Simulation summary

According to r²SCAN, the (110) surface of Mn3IrSi (space group P213) (8.8 Å film) (remark: doubtful) has a work function φ of 4.34 eV. At the r²SCAN+SOC level, Pd2AsTe (space group P-6m2) shows a formation energy per atom of -0.29 eV atom⁻¹. At the PET-OMat-S (machine-learned potential) level, the point defect Ti_As in BaZrAs2O8 (space group P-3) (substitution level 1/6) shows a substitutional energy of -3.68 eV. At the r²SCAN level, CsRu2AsP (space group Cmcm) shows a formation energy per atom of -0.63 eV atom⁻¹. At the r²SCAN+rVV10 level, the neutral point defect Vac_Ti in TiWCo3Al3 (space group P-4m2) (32-site supercell) shows a density of states within about 0.4 eV of the Fermi energy of 0.646 states/eV per atom, a near-EF spin polarization of -22.23 %, a net spin magnetic moment per cell of 22.69 Bohr magnetons and a largest single-site spin moment (m_max) of 1.842 Bohr magnetons. At the r²SCAN level, PbCGe2Si6 (space group Cm) shows a C–neighbour distance averaged over the 4 closest atoms of 2.032 Å and a Pb–neighbour distance averaged over the 4 closest atoms of 2.603 Å. According to HSE06, the point defect Sc_Ti (site 4 of 5) in Nb3Ti5C8 (space group R3m) (doped with 20% scandium) has a density of states within about 0.4 eV of the Fermi energy of 0.191 states/eV per atom. At the r²SCAN level, a (110) slab of Y3Pt2Ni (space group P4/mmm) (film thickness 12.1 Å) shows a density of states within about 0.2 eV of the Fermi energy of 0.623 states/eV per atom. According to SevenNet-l3i5 (machine-learned potential), Na3HClF (space group C2/m) has a Debye temperature from elastic constants of 346.4 K. According to r²SCAN, a (110) slab of ordered RuGe0.2Si0.8 (space group P4/mmm) (film thickness 8.3 Å) has a theoretical energy band gap of 0.00 eV. According to N12-SX, the (010) surface of NaAlAsO4F (space group C2/c) (8.5 Å film) has an electron affinity (EA) of 3.53 eV. At the r²SCAN-L level, Fe8S4TeSe3 (space group I4mm) (remark: doubtful: it includes the strain energy of another functional's geometry) shows a formation energy per atom of -0.29 eV atom⁻¹. According to r²SCAN+SOC, HfNb3C2N2 (space group Cm) has a theoretical energy band gap of 0.00 eV. According to r²SCAN, the point defect Nb_Ir in CrIr3 (space group Pm-3m) (doped with 16.7% niobium) has a density of states within about 0.4 eV of the Fermi energy of 0.785 states/eV per atom, a near-EF spin polarization of 3.93 %, a net spin magnetic moment per cell of 3.982 Bohr magnetons and a largest single-site spin moment (m_max) of 2.596 Bohr magnetons. According to r²SCAN+rVV10, Sn substituting for Ga (next to 3 As and 1 Se) in Ga5As3Se3 (space group Pmm2) (1 in 30) (remark: doubtful) has a substitutional energy of 1.80 eV. According to HSE06, a (001) slab of ordered Cs0.5Li0.5I (space group P4/nmm) (film thickness 10.5 Å) has a theoretical energy band gap of 4.49 eV. At the r²SCANh level, the point defect Cl_O (next to 1 Ru) in 6H-perovskite Ba3CaRu2O9 (substitution level 1/18) (remark: not the ground state) shows a net spin magnetic moment per cell of 7 Bohr magnetons and a largest single-site spin moment (m_max) of 1.695 Bohr magnetons. According to HSE06, a (11-20) slab of Mg2PdAl (space group P63/mmc) (film thickness 10.9 Å) has a density of states within about 0.2 eV of the Fermi energy of 0.416 states/eV per atom. At the SOGGA11-X level, the point defect Te_Se (site 1 of 2) in CuSe2Br (space group P21/c) (substitution level 1/16) shows a theoretical max. energy gap near EF of 3.312 eV and a theoretical E_gap (HOMO-LUMO) of 3.312 eV. According to r²SCAN+SOC, the neutral point defect Sb_i in Sr2YRh4Sb3 (space group P-4m2) (30-site supercell) has a density of states within about 0.4 eV of the Fermi energy of 0.569 states/eV per atom. At the PBEsol level, a (001) slab of MoCoGe (space group Pnma) (film thickness 13.9 Å) shows a density of states within about 0.2 eV of the Fermi energy of 0.925 states/eV per atom. According to PBEsol, La substituting for Ca in CaCo3B2 (space group P6/mmm) (1 in 6) has a substitutional energy of -0.19 eV. At the AM05 level, a (11-20) slab of ZrPd2O6 (space group P-31m) (film thickness 5.1 Å) shows an electron affinity (EA) of 6.02 eV. According to r²SCAN, a (100) slab of C49 hafnium digermanide (film thickness 9.5 Å) has a density of states within about 0.2 eV of the Fermi energy of 0.484 states/eV per atom. According to DSH, the point defect P_Se in ordered BaSe0.25Te0.75 (space group Cmmm) (substitution level 1/4) has a net spin magnetic moment per cell of 1 Bohr magnetons and a largest single-site spin moment (m_max) of 0.323 Bohr magnetons. At the PBEsol level, a (110) slab of RuIr2NiAl4 (space group P4mm) (film thickness 6.3 Å) shows a density of states within about 0.2 eV of the Fermi energy of 0.557 states/eV per atom. According to PBEsol+DMFT, the neutral point defect Vac_S (site 1 of 2) in BaLaMn2S5 (space group P4/mmm) (36-site supercell) (remark: not the ground state) has a largest screened d-shell local moment in the paramagnetic phase of 4.285 Bohr magnetons and a largest instantaneous d-shell magnetic moment of 4.350 Bohr magnetons. At the LDA level, Ti6C2NO3 (space group C2/m) shows a density of states within about 0.4 eV of the Fermi energy of 0.408 states/eV per atom. At the HISS level, a (11-20) slab of Co3Ni2Ag (space group P-6m2) (film thickness 3.8 Å) (remark: doubtful: it includes the strain energy of another functional's geometry) shows a specific surface energy of 1.17 J/m^2. At the PBEsol level, a slab model of the (110) surface of InMnI3 (≈8-Å-thick layer with the outermost I substituted by Br, indices in the ordered crystal's lattice basis) shows a ⟨dNN⟩ of 2.683 Å, an out-of-plane distance between the outermost atoms of 6.693 Å and a substituent–host nearest-neighbor distance in the film of 2.372 Å. At the revTPSS level, beta-cristobalite SiO2 (space group I-42d) shows a formation energy per atom of -2.83 eV atom⁻¹. In experiments on SiO2 (phase not stated), the formation enthalpy is -910.9 kJ/mol, or -3.147 eV/atom (298.15 K, solid). According to PBEsol, a (001) slab of Co2Ni (space group I41/amd) (film thickness 10.3 Å) (remark: doubtful) has a near-EF spin polarization of -80.33 %.